{"compound": "Zr2Te3", "space_group": "R-3", "method": "r2SCAN", "density [g/cm³]": 6.50, "energy above competing phases [meV/atom]": 8, "cohesive energy [eV/atom]": 4.71, "states at Fermi level [per eV per atom]": 0.45}